First-principles data

PBEsol gives the band of the symmetric Si-C stretch of CH3 bonded to Si (one mode per cell) on amorphous SiO2 with 4.1 Si-CH3 per nm² (supercell cross-section 1.5 nm²) (remark: not checked against measurements; one small patch, and a learned potential made the glass; less sure, as it couples to atoms that were held) an out-of-plane IR intensity per cell of 2.5 km/mol.